{"formula": "dicopper antimonide", "sg": "#129", "xc": "DFT-PBEsol", "incompressibility [GPa]": 110}
{"formula": "(10-12) hexagonal GaPtMn surface", "sg": "#194", "xc": "DFT-r2SCAN", "E_vac − E_F [eV]": 4.53}
{"formula": "Ni3Ta4", "sg": "#191", "xc": "DFT-r2SCAN", "volume per atom [Å^3/atom]": 14.6}
{"formula": "Zn3Sn2O7", "sg": "Cmc21", "xc": "DFT-r2SCAN", "phonon thermal conductivity κ_ph in the direction where it is highest, from the Boltzmann equation with r2SCAN at 300 K [W/m-K]": 6.08}
{"formula": "V2NbC", "sg": "#63", "xc": "DFT-r2SCAN", "degree of current spin polarization (negative when minority-spin dominated) [%]": 0.00, "minimum directional plasma frequency [eV]": 3.97, "maximum directional plasma frequency ω_p,max [eV]": 4.17, "resistivity–MFP product [10⁻¹⁶ Ω m²]": 13.3, "ρλ along the best axis [10⁻¹⁶ Ω m²]": 12.6, "resistivity times electron mean free path along the axis where the product is largest [10⁻¹⁶ Ω m²]": 14.2}
{"formula": "BiCd2O6As", "sg": "#36", "xc": "DFT-r2SCAN", "ΔE_f [eV/atom]": -1.41}
{"formula": "Ti8O13", "sg": "R-3", "xc": "DFT-r2SCAN", "BTE-calculated LTC along the a axis at 300 K using r2SCAN [W/m-K]": 2.48, "lattice thermal conductivity along the b axis at 300 K (BTE, r2SCAN) [W/m-K]": 2.48, "lattice thermal conductivity κ_L in the c direction at 300 K from the phonon BTE with the r2SCAN functional [W/m-K]": 2.81, "cutoff MFP giving half of the total lattice thermal conductivity at 300 K by the BTE with the r2SCAN meta-GGA [nm]": 27.4, "mean κ_lat at 300 K with no phonon–isotope scattering (r2SCAN phonon BTE) [W/m-K]": 2.59, "proportion of heat-carrying phonon scattering due to four-phonon interactions in an r2SCAN BTE calculation at 300 K [%]": 7.0}
{"formula": "Pd6AgTbO8", "sg": "#200", "xc": "DFT-HSE06", "remark": "4f levels left out", "calculated energy band gap [eV]": 0.49}
{"formula": "CrVP4O14", "sg": "#1", "xc": "Boltzmann equation in r²SCAN+U", "coherence fraction κ_C/κ_L at 600 K (r2SCAN+U, BTE) [%]": 32.69, "average frequency-normalised phonon broadening at 600 K from r2SCAN+U Boltzmann transport calculations [%]": 3.61}
{"formula": "(101) Bi2GaIn surface", "sg": "#115", "xc": "r²SCAN+rVV10", "surface formation energy [J/m2]": 0.49}
{"formula": "PbSc2S", "sg": "#160", "xc": "DFT-r2SCAN", "ΔE_f [eV/atom]": -1.30}
{"formula": "Ru3TiO8", "sg": "#71", "xc": "DFT-r2SCAN", "hyperbolic bandwidth [eV]": 0.00, "CIELAB chroma": 2, "CIE 1976 lightness (L*)": 60, "redness (a*)": 0.00, "CIELAB b*": -2, "smallest principal value of ħω_p [eV]": 1.38}
{"formula": "Cu3SiSe4", "sg": "#121", "xc": "DFT-r2SCAN", "calculated energy band gap [eV]": 0.00}
{"formula": "Pd2MgSb", "sg": "#225", "xc": "DFT-r2SCAN", "ΔE_f [eV/atom]": -0.59}
{"formula": "HfIn", "sg": "P4/mmm", "xc": "r²SCAN+rVV10", "magnetic moment per atom [μB per atom]": 0.00}
{"formula": "Ba2CaB2O6", "sg": "#12", "xc": "DFT-HSE06", "calculated energy band gap [eV]": 5.90}